Within HSE06, a Ta substitutional on Hf next to a Ga substitutional on Hf (Ta_Hf–Ga_Hf) in ordered Hf0.5Zr0.5O2 (Pc, #7) (an ordered alloy, in its lowest form at each charge) (remark: the supercell may bias an open shell's anisotropy; not checked against measurements) is found to have a linear strain dependence of the formation energy under in-plane biaxial tension on (001), defect charge -1, Fermi level pinned at the valence band edge of 32 meV/% and a linear coefficient of E_f(ε) for uniaxial stress in the [100] direction, ε > 0 in tension, charge state -1, ε_F at the VBM of 9 meV/%. Within r2SCAN+rVV10, the band of the bend of CH bonded to two C and Ir (mixed with the bend of CH bonded to two C and Pt; C-C stretch of CH bonded to two C and Pt; the highest in wavenumber of 6 such; one mode per cell) at the reacting site after the step Pt(MeCp)Me3 → Pt(MeCp)Me2* + Me* on bare iridium (111) substrate (1.0 nm² cell) (remark: such values missed their lab check in r2SCAN+rVV10; other bonds also changed, which the equation doesn't show; the product may have lower forms) is found to have a harmonic frequency ω of 1279 cm^-1 and a harmonic wavenumber ν̃ of the deuterated analogue (D instead of H) of 1184 cm^-1. Within transition-state theory on rev-vdW-DF2//r2SCAN+rVV10, the etch step (*O)3SiBr + HF(g) → (*O)3SiF + HBr(g) (HF replacing Br) on α-cristobalite SiO2(101) with 4.9 single silanols per nm² (1.63 nm² cell) (remark: r2SCAN+rVV10 missed its lab check on barriers) is found to have a log10 of the forward rate constant (s⁻¹) at 25 °C, starting from the adsorbed reactant of -13.3, a log10 of the forward rate constant (s⁻¹) at 250 °C, starting from the adsorbed reactant of -2.3 and a log10 of the forward rate constant (s⁻¹) at 600 °C, starting from the adsorbed reactant of 3.6. Within LC-ωPBE-D3(BJ)/SMD//B3LYP-D4, the aqueous oxidation of the Si-Si bond of SiF3-SiH2PH2 (a cluster model of phosphorus-doped silicon) by HO2⁻ (3 further explicit waters, etchant at 1 mol/L, multistep oxidation) (remark: this method missed its lab check; no saddle was found, so a constrained structure stands in for it) is found to have an activation free energy from the separated reactants to the first transition state (Si–O bond formation) at 25 °C of 19.1 kJ/mol. Within HSE06, a Zr substitutional on Cd (Zr_Cd) in CdTe (net spin 0 μB at charge +2 and 1 μB at charge +1) is found to have a configuration coordinate displacement ΔQ for the +2/+1 transition of 3.03 amu^½ Å and a largest atomic displacement between the +2 and +1 charge states of 0.07 Å. Within rev-vdW-DF2//r2SCAN+rVV10, the ligand transfer F* + Zn(CH3)2 → CH3* + ZnF(CH3), which hands CH3 to a top Al atom (originally bonded to 2 O and 2 F) on F-terminated α-Al2O3(0001) (10.2 F/nm²) (1.37 nm² cell) (remark: not checked against measurements; the starting site has a lower form) is found to have an initial-state adsorption energy E_ads (negative values indicate binding) of -0.44 eV, an energy of reaction between the separated reactants and the separated products of 0.49 eV, a reaction energy to the adsorbed products, referenced to the separated reactants, excluding desorption of -0.39 eV and a desorption energy (E_des) of the gas-phase product of 0.88 eV. A surface Ta atom (bonded to 10 Ta, and to 2 C and O of the adsorbate; level with the adsorbate-free surface's top heavy atom) beside the adsorbed product of the step W(CO)5* → W(CO)4* + CO* (earlier: W(CO)6 dissociates at its bond to CO) on bare Ta(110) (coverage 0.81 per nm²) was studied in RPBE ΔSCF on r2SCAN+rVV10 geometries (remark: its lab check passed, but had no case like this; the product may have lower forms), where its Ta 4f7/2 binding energy (referenced to the Fermi level, calibrated to one measured line) equals 22.09 eV and its Ta 4f7/2 CLS relative to the substrate component equals 0.53 eV. Ir on Si's site in CoSi2 (Fm-3m) was studied in RPBE on r2SCAN geometries (remark: not checked against measurements), where its dissolution energy of Ir with elemental bulk Ir and Si as reference states equals 0.70 eV. OH⁻-mediated Si–N bond breaking in the SiF3-N(SiH3)2 cluster model of silicon nitride in water (no further explicit waters, etchant at 1 mol/L, associative path) was studied in ωB97M-V/SMD//B3LYP-D4 (remark: this method missed its lab check; with so few waters the barrier may be far off; ωB97M-V's Si-N barriers are far below those from measured etch rates), where its gas-phase ΔE_el part of the activation Gibbs energy at 25 °C equals 72.6 kJ/mol, its continuum solvation contribution to the Gibbs energy of activation at 25 °C equals 40.0 kJ/mol, its contribution of the zero-point energy change to the free energy of activation at 25 °C equals -9.6 kJ/mol, its thermal enthalpy contribution to the Gibbs free energy of activation at 25 °C equals 0.6 kJ/mol and its contribution of the entropy of activation to ΔG‡ at 25 °C (−TΔS‡) equals -3.6 kJ/mol. the elementary step chd* → cyclo[CH2CHCHCHCHCH]* + H* on Mo(110) with coadsorbed F at 10.7 per nm² (1.12 nm² cell, chd: 1,3-cyclohexadiene) was studied in harmonic transition-state theory on rev-vdW-DF2 (remark: this method missed its lab check on clean surfaces' barriers; the layer rearranges into a higher form than its reference, and a lower one may exist; the layer has a lower arrangement that the search missed; may be too fast, as any rise to the separated fragments isn't counted), where its log10 of the rate constant of the forward reaction in s⁻¹ at 200 °C equals 11.7, its log10 of the rate constant of the forward reaction in s⁻¹ at 300 °C equals 12.0 and its log10 of the rate constant of the forward reaction in s⁻¹ at 400 °C equals 12.2. One He atom in silicon-rich a-SiN:H ([H] = 13 at.%, cell composition Si52N56H16) was studied in r2SCAN+rVV10 (remark: not checked against measurements; the glass is a bond-switching model), where its median E_a for permeation (highest transition state on the easiest route through the glass vs. the free gas, n = 5 cells) equals 1.28 eV, its ZPE-corrected permeation barrier (highest point on the lowest-barrier path through the glass, relative to the free gas, median of 5 cells) equals 1.36 eV, its median E_a for diffusion (highest transition state on the easiest route through the glass vs. the most stable site, n = 5 cells) equals 1.24 eV and its E_top − E_site for diffusion, ZPE included (highest point of the easiest path through the glass above the lowest-energy site, 5-cell median) equals 1.28 eV. Within r2SCAN with semicore states, a Zn atom (bonded to 4 O at 1.95 to 2.10 Å) in amorphous InZnO_x (In/Zn = 1/1) (defect-free, quenched sample 7) (remark: such values missed their lab check; a learned potential made the glass) is found to have a ⁶⁷Zn quadrupole coupling constant (C_Q) of -19.5 MHz. Ta in place of one Ni atom 2.0 Å below the ferromagnetic Ni(111) surface was studied in rev-vdW-DF2 (remark: this method missed its lab check on pure metals), where its Ta-for-Ni substitutional energy E_subst (reference states: pure solid Ta, pure ferromagnetic solid Ni) equals -1.28 eV and its segregation energy E_seg with respect to the same type of site at a depth of 4.0 Å (negative if this site is favoured) equals -0.31 eV. An ordered monolayer of the amine C4H11N (R-NH2 → RNH2*, R = butyl) on bare WC(0001), ending in W (4.55 molecules per nm², 1 per cell) was studied in r2SCAN+rVV10 on rev-vdW-DF2 geometries (remark: not checked against measurements), where its grafting energy per molecule from the vapour onto the ungrafted surface (favourable when negative) equals -1.43 eV and its work function of the bare surface equals 5.15 eV. Within HSE06, O on Te's site in alpha-GeTe (R3m) (remark: this method missed its lab check on levels) is found to have a 0–0 transition energy for electron capture starting from charge state -2 of 0.38 eV and a relaxation energy for electron capture in charge state -2 of 0.45 eV. Within r2SCAN on HSE06 geometries, a Zn substitutional on Ga next to a F substitutional on O (Zn_Ga–F_O) in monoclinic Ga2O3 (charge +1, spin 1/2, on the Ga site with 4 O at a mean 1.84 Å and the O site with 3 Ga at a mean 1.91 Å, about C1 symmetry, nucleus: O with 3 Ga at 1.88 to 2.04 Å, 2.39 Å from the atom with the most spin) is found to have a ¹⁷O quadrupole coupling constant of 0.60 MHz and a net unpaired spin inside the atomic Voronoi polyhedron of 0.284 electrons. Within PBE0-D3(BJ)/SMD//B3LYP-D4, Ge-Sn bond oxidation in GeSn (modeled as a Ge(OH)3-SnH3 cluster) by peracetic acid (PAA) in aqueous solution (3 further explicit waters, etchant at 1 mol/L, multistep oxidation) (remark: this method missed its lab check; the change with temperature is unreliable) is found to have a log₁₀(k_TST/s⁻¹) per bond (80 °C, [etchant] = 1 M) of -1.0. 2H-MoTe2 (P63/mmc) with V on 12.5% of the Mo sites (1.6×10²¹ cm⁻³) (bulk layered crystal, periodic array of neutral dopants, at the undoped r2SCAN+rVV10 lattice, no spin-orbit coupling) was studied in r2SCAN on r2SCAN+rVV10 geometries (remark: the same calculation in HSE06 missed its lab check), where its calculated bandgap shift of the undoped host with the same number of holes and a uniform compensating background equals 0.011 eV. CH3CCHCCH2* on Al-terminated NiAl(100) was studied in RPBE//rev-vdW-DF2 (remark: the same calculation in rev-vdW-DF2 missed its lab check), where its E_form using CH4 gas and H2 gas as references equals 5.24 eV. Within RPBE ΔSCF on r2SCAN+rVV10 geometries, an N atom (in C6H16NSi; bonded to 2 C and Si) of reacted SiH3(NiPr2) (split into C6H16NSi (on Cu) and H (on Cu)) on bare Cu(100) slab (coverage 0.99 per nm²) (remark: its lab check passed, but had no case like this; other products may be lower) is found to have a N 1s binding energy (referenced to the Fermi level, calibrated to one measured line) of 397.97 eV. Within r2SCAN+rVV10, an O vacancy with added F near the interface of amorphous Al2O3 on SnO(001) (1.1 Å into the amorphous Al2O3 from interface 1) (remark: one site in one model; not checked against measurements) is found to have an E_bind(F) referenced to F interstitial 5.2 Å deep in a-Al2O3, E_F = E_V of SnO, positive for binding of 3.00 eV, a binding energy of F relative to an interstitial F 5.2 Å into the amorphous Al2O3, E_F at the SnO midgap (positive = bound) of 3.00 eV and a F passivation (binding) energy vs. interstitial F at 5.2 Å depth in amorphous Al2O3, E_C − E_F = 0 in SnO, positive if bound of 3.00 eV. HBr adsorbed on amorphous Si3N4 with 4.3 F and 4.3 NH per nm² (coverage 0.86 per nm², intact) was studied in HSE06-D3//r2SCAN+rVV10 (remark: not checked against measurements; one small patch, and a learned potential made the glass; the surface is metastable, as it has a lower form; at best metastable, as a reacted form is lower in r2SCAN+rVV10), where its E_ads (negative for stable adsorption) equals -0.45 eV. Within HSE06 at r2SCAN's lattice, F at an interstitial site next to a Ca substitutional on Ga (F_i–Ca_Ga) in GaN (charge -2, Cs symmetry) (remark: further local modes may be missing) is found to have an interatomic distance d_F–Ga from the defect F, averaged over 2 adjacent Ga atoms of 2.000 Å. Within PBEsol on HSE06 geometries, a Cr substitutional on Al (Cr_Al) in AlN (charge +2, spin 1/2, about Cs symmetry, nucleus: Al with 4 N at 1.87 to 1.97 Å, 3.12 Å from the atom with the most spin, mean of 2 alike) (remark: the isotropic part lacks core polarization) is found to have an isotropic ²⁷Al HFCC of 11.3 MHz and a ²⁷Al anisotropic hyperfine constant b (A∥ = a + 2b) of 1.64 MHz.